Computed values

Calculations on SnSi (F-43m) with HSE06 yield a volume of 27.2 Å³/atom.
Calculations on HfSiTe (P4/nmm) with r2SCAN+rVV10 yield a plasma frequency along a of 4.42 eV, a plasma frequency along b of 4.42 eV, a plasma frequency along c of 1.25 eV and a highest plasma frequency of any direction of 4.42 eV.
With r2SCAN+U, we obtain for yttrium bismuth manganese oxide (YBi$_3$Mn$_4$O$_{14}$) (R32, rhombohedral) a largest atomic moment of 2.71 μB, a magnetisation of 0.00 T and a lead of parallel spins over the best other order of -5.2 meV per magnetic atom.
Calculations on NbTeI (P31m) with r2SCAN+rVV10 yield a net magnetic moment of 0.00 μB/atom.